Calculated properties

GaN(0001) with 75% of the surface Ga atoms terminated by OH and 25% by H2O, after adsorption of 3.8 HF/nm², reaction HF(g) → HF(surface, split or whole), 1.05 nm² supercell by r²SCAN+rVV10 (remark: not checked against measurements; a rebuilt layer, which a real surface needn't reach; the polar slab has an unscreened field; the starting surface has a lower form) → mean differential reaction energy over the range from zero to this coverage -1.09 eV, average reaction energy from 1.9 per nm² to this coverage -0.99 eV
amorphous multicomponent oxide with In, Ga and Zn cations in a mole ratio of 3:1:2, O vacancy (charge +1; the missing O was bonded to 1 In and 2 Zn; nearest metals In at 2.0 Å, Zn at 2.1 Å, Zn at 2.2 Å, In at 3.3 Å and Ga at 3.5 Å) by HSE06 on r²SCAN geometries (remark: not checked against measurements; a learned potential made the glass; this form is never the stable one in HSE06) → root-mean-square width of the entire electron spin resonance spectrum arising from indium, gallium and hydrogen hyperfine interactions 300.3 mT, square root of the second central moment of the full EPR spectrum due to In, Ga and H hyperfine interactions without the nucleus contributing most 7.6 mT, participation ratio (PR) of the spin density as a fraction of a roughly 170-atom cell 0.043
a free-standing (110) film of 8 cation layers cut from monoclinic (P21/c) Hf0.5Zr0.5O2, Hf and Zr in alternate planes, with 1 H2O taken up on each face per 38 Å² cell by LDA on r²SCAN+rVV10 geometries (remark: the same calculation in r2SCAN+rVV10 missed its lab check) → surface energy σ (mean of both faces, relative to the crystal and free H2O at 0 K) 0.72 J/m², E_ads per H2O on the clean slab (negative if exothermic) -2.182 eV
pristine (100) facet of Cu, ordered monolayer of the thiol C12H23F3S (R-SH → RS* + ½ H2, R = 12,12,12-trifluorododecyl), 3.94 molecules/nm², 1 per cell by BEEF-vdW on rev-vdW-DF2 geometries (remark: not checked against measurements) → substrate workfunction (WF) before SAM deposition 4.73 eV
one manganese atom on an unsupported, defect-free monolayer of InSe, adatom at its adsorption site, supercell with 64 sheet atoms by r²SCAN+rVV10 (remark: the spin state depends on the k-mesh) → highest occupied eigenvalue aligned to the electrostatic vacuum potential on the atom's side -4.13 eV, LUMO level, with the atom-side vacuum level as zero -3.90 eV
In2S3/In2S3 bilayer with α-In2Se3-type layers, octahedral sides outward and stacking sequence AcBbA BcCaB, site letters run upward, anions uppercase, external field D/ε0 measured along the upward normal, nuclei fixed, step = V_above − V_below in vacuum once the external field's own potential is taken out by LDA (remark: not checked against measurements) → ΔV at D/ε0 = 2 V/nm 3139.6 mV
amorphous H12Si108 (a-Si:H, 10 at.% H), one HF molecule, energetically preferred site in one glass model, centered 2.89 Å from the nearest atom of the unperturbed network, closest approach H–Si at 2.28 Å, guest at rest by r²SCAN+rVV10 (remark: a learned potential made the glass; for the intact gas, which may also react with the glass) → harmonic vibrational frequency of the guest's highest mode with the glass atoms frozen 3270 cm^-1, harmonic wavenumber ν̃ of the 2nd highest guest mode in a rigid glass matrix 460 cm^-1, ω_harm of the guest (3rd highest mode, fixed host) 390 cm^-1, 4th highest harmonic normal-mode frequency of the gas species with the glass network fixed 210 cm^-1, 5th highest harmonic normal-mode frequency of the gas species with the glass network fixed 120 cm^-1, 6th highest harmonic normal-mode frequency of the gas species with the glass network fixed 80 cm^-1
process Mo(NH3)(OH)(a) → Mo(H2O)(NH2)(a) on a β-Mo2N(001) slab terminated by Mo/N by r²SCAN+rVV10//rev-vdW-DF2 (remark: this method puts whole depositions too far uphill) → reaction energy with each species adsorbed separately 0.37 eV
gas-phase reaction Rh(MeCp)(chd) → Rh(cyclo[CH2CHCHCHCHCH]) + cyclo[C(CH3)CHCH2CHCH], chd: 1,3-cyclohexadiene by rev-vdW-DF2//PBE0-D3(BJ) (remark: not checked against measurements; a ground state's spin is unsure) → reaction enthalpy at 298 K 338.9 kJ/mol
hexagonal AsIn (space group P6_3mc), intrinsic I2 fault on the (0001) plane, spacing between periodic images d = 50 Å by r2SCAN (remark: not checked against measurements; a shift away from the gap comes only from the repetition) → computed decrease in band gap 0.009 eV, ΔEv relative to the perfect crystal -0.005 eV, conduction band offset relative to the perfect crystal (positive upward) -0.014 eV
clean (110) surface of tungsten, reaction Ta(NMe2)5 → Ta(NMe2)4* + NMe2* (Ta(NMe2)5 = pentakis(dimethylamido)tantalum) at a full inhibitor layer of acetic acid (bound by AcOH → C2H3O2* + ½ H2; 7.4 per nm²), less one molecule per cell,, surface cell area 1.48 nm² by r²SCAN+rVV10 (remark: not checked against measurements; from a constrained structure, not a true saddle; the inhibitors move aside, over an unknown barrier) → transition-state level, with the zero of energy at the separated reactants 6.23 eV, activation barrier relative to the adsorbed state 6.83 eV, change in transition-state energy due to the inhibitor (inhibited − uninhibited, most favorable site on each) 8.77 eV
gaseous ReOBr, name: bromooxorhenium by B2GP-PLYP-D3(BJ)//ωB97X-D3(BJ) (remark: not checked against measurements) → vertical IE 8.92 eV, adiabatic ionisation potential (AIP) 8.87 eV, EA_ad 2.14 eV, anion vertical detachment energy 2.32 eV